DFT results

AlN (#194); DFT-r2SCAN; energy relative to the wurtzite structure: 340.3 meV/atom
NaCl-type GaN; WC; energy relative to the wurtzite structure: 417.3 meV/atom
AlP (#187); WC (remark: doubtful: it includes the strain energy of another functional's geometry); energy relative to the wurtzite structure: 420.8 meV/atom
zinc-blende InN; r2SCAN+rVV10; energy relative to the wurtzite structure: 12.97 meV/atom
CdS (#194); DFT-PBEsol (remark: doubtful: it includes the strain energy of another functional's geometry); energy relative to the wurtzite structure: 129.7 meV/atom